PBEsol+D3(BJ) run on CaGa₂, (10-10) slab, about 8 Å thick, with In for the outermost Ga finished: work function Φ = 4.35 eV
r²SCAN run on (111)-oriented MoCo₃ surface (space group Pm-3m), 4.1 Å film (remark: doubtful) finished: work function Φ = 5.04 eV